Q: What does r2SCAN+rVV10 give for KCa2Zn2C6Cl [P3m1]?
A: The shear modulus is 43 GPa and the Young's modulus is 108 GPa.

Q: What does r2SCAN give for Ti2Co2GeTe [Pmc21]?
A: The volume is 14.7 Å³ per atom.

Q: What does HSE06 give for La2MgSiO6 [R-3]?
A: The theoretical band gap is 5.44 eV.

Task: estimate the HSE06 result for GdBi11Ge12Te36 [P3].
Answer: theoretical band gap 0.78 eV